{"compound": "Zn5InTe6", "space_group": "R3m, No. 160", "method": "DFT (r2SCAN)", "bulk elastic modulus [GPa]": 43}
{"compound": "W4CoSi2", "space_group": "Cmmm, No. 65", "method": "DFT (r2SCAN)", "bulk elastic modulus [GPa]": 298}